Compound; Space group; Case; Theory; Remark; Result; experimental value
PbSnS2; #38; -; TASK; -; orientationally averaged effective hole mass (harmonic average) 0.235 m₀; -
SnSi4O9; #5; under 1.5 GPa; PBEsol; -; orientationally averaged effective hole mass (harmonic average) 2.735 m₀; -
HfGe2SiO8; #65; -; PBEsol; -; orientationally averaged effective hole mass (harmonic average) 1.690 m₀; -
brannerite-type ZnV2O6; -; -; PBEsol; -; orientationally averaged effective hole mass (harmonic average) 1.208 m₀; -
Rb2FeBr5; #107; -; r2SCAN; "not the ground state; doubtful"; orientationally averaged effective hole mass (harmonic average) 2.688 m₀; -
wurtzite ZnSe; P63mc; -2.25% uniaxial strain along [1-100], other dimensions held; GLLB-SC; -; orientationally averaged effective hole mass (harmonic average) 0.355 m₀; unstrained ZnSe (F-43m): hole mass = 0.6 m_e (density-of-states)
SiO2; #14; -; rev-vdW-DF2; -; orientationally averaged effective hole mass (harmonic average) 3.232 m₀; -
LiLa2FeO6; #148; -; LDA+U; "not the ground state; doubtful"; orientationally averaged effective hole mass (harmonic average) 1.368 m₀; -
CO2; #62; under 1.5 GPa; r2SCAN; -; orientationally averaged effective hole mass (harmonic average) 3.605 m₀; -
cubic SrSnO3; -; -; LDA (VWN); doubtful; orientationally averaged effective hole mass (harmonic average) 0.983 m₀; -
C4Cl3CoO4Si; #146; under 4.5 GPa; LDA; doubtful; orientationally averaged effective hole mass (harmonic average) 5.982 m₀; -
CaNiCl6; #148; -; LDA; doubtful; orientationally averaged effective hole mass (harmonic average) 5.206 m₀; -
La2Nb2SiO9; C2/m; -; r2SCAN; doubtful; orientationally averaged effective hole mass (harmonic average) 3.476 m₀; -
Pb5STe4; #166; +1.5% biaxial strain parallel to (11-20); PBEsol; -; "orientationally averaged effective hole mass (harmonic average) 0.116 m₀; E_strain 3.767 meV per atom; average in-plane stress (σ_xx + σ_yy)/2 (tensile > 0) 1.254 GPa"; -
Cu2CdSiSe2Te2; #5; -3% [001] uniaxial strain; PBEsol; -; "orientationally averaged effective hole mass (harmonic average) 0.142 m₀; E_strain 2.900 meV per atom; applied uniaxial stress (σ > 0 for tension) -1.197 GPa"; -
C16H24F4CuN2; #5; -; LDA; doubtful; orientationally averaged effective hole mass (harmonic average) 8.670 m₀; -
CH3F; #14; -; r2SCAN+D3(BJ); doubtful; orientationally averaged effective hole mass (harmonic average) 3.174 m₀; -
SnGeO4; #141; -; SCAN+rVV10; -; orientationally averaged effective hole mass (harmonic average) 2.621 m₀; -
CaBeAsH; #156; -; TASK; -; orientationally averaged effective hole mass (harmonic average) 0.662 m₀; -
AgSc4AlSe8; P-42m; -; OFR2; -; orientationally averaged effective hole mass (harmonic average) 1.280 m₀; -
CaSiF6; R-3; -; optPBE-vdW; doubtful; orientationally averaged effective hole mass (harmonic average) 8.076 m₀; -
C22H24S2; #2; under 3 GPa; HSE06+D3; doubtful; orientationally averaged effective hole mass (harmonic average) 1.844 m₀; -
C12H9NOS2; P21/c; at 1 GPa; rVV10; doubtful: the cell isn't fully relaxed; orientationally averaged effective hole mass (harmonic average) 1.622 m₀; -
MgCd3TeSe3; #8; -; r2SCAN; -; orientationally averaged effective hole mass (harmonic average) 0.378 m₀; -